α-cristobalite SiO2(101) surface with 4.9 single silanol groups per nm², band of the bend of OH bonded to Si (mixed with the Si-O stretch of OH bonded to Si; one mode per cell) at the reacting site after the step O-MoCl4* + H2S → O-MoCl3(SH)* + HCl (earlier: MoCl5 binds at O-H and loses Cl as HCl), lateral cell size 1.6 nm² by r2SCAN+rVV10 (remark: such values missed their lab check in r2SCAN+rVV10; the product may have lower forms) → wave number (harmonic) 994 cm⁻¹